* Sr₂MgAu₂Zn in #72: DFT-r2SCAN reflectance (450 nm) 67 %, reflectance (550 nm) 60 %, reflectance (633 nm) 59 %, reflectance (650 nm) 60 %
* Zr2MoAl3 in R-3m: DFT-r2SCAN states at the Fermi level per eV per atom of its element (Zr 4d) 1.20, states at the Fermi level per eV per atom of its element (Mo 4d) 0.84, states at the Fermi level per eV per atom of its element (Al 3p) 0.19
* BaBiO₂F in #11: DFT-r2SCAN electron density of states mass 1.6 m_e, effective density of conduction states at 300 K 5.1e+19 per cm³, distance to the next conduction band 1.13 eV, hole mass 1.7 m_e, hole density of states mass 1.6 m_e, effective density of valence states at 300 K 5.3e+19 per cm³
* Y3RhAg in C2/m: DFT-r2SCAN plasma frequency 2.51 eV, rms Fermi velocity 2.76 ×10⁵ m/s, resistivity times mean free path 23.0 ×10⁻¹⁶ Ω m², lowest plasma frequency 2.26 eV, highest plasma frequency 2.63 eV, resistivity times mean free path along best axis 21.0 ×10⁻¹⁶ Ω m²
* Mn₅P₄ in #87: DFT-r2SCAN resistivity times mean free path along worst axis 50.8 ×10⁻¹⁶ Ω m²
* Fe₂VAl in #123: DFT-r2SCAN mean interband ε2 from 800 to 2500 nm 19
* Sr₅Ag₂In in #140: DFT-r2SCAN volume 36.7 Å³ per atom
* Ho₃Cu₄Ge₄ in #71: DFT-r2SCAN resistivity times mean free path along worst axis 46.8 ×10⁻¹⁶ Ω m²
* KFe4(PO4)3 in P21/c: r²SCAN+U shifted to the HSE06 gap refractive index at 589 nm (nearly perpendicular to the ab plane) 1.70, refractive index at 589 nm (along b) 1.71, refractive index at 589 nm (at 7° from a) 1.72
* Mn₂Co₂GaGe in #26: DFT-r2SCAN magnetic moment 1.49 μB per atom
* AgMn₂Se₄ in #227: DFT-r2SCAN site moments (Ag) -0.08 μB, site moments (Mn) 3.75 μB, site moments (Se) -0.17 μB
* CaLaCu₂O₅ in #123: DFT-r2SCAN states at the Fermi level 0.070 per eV per atom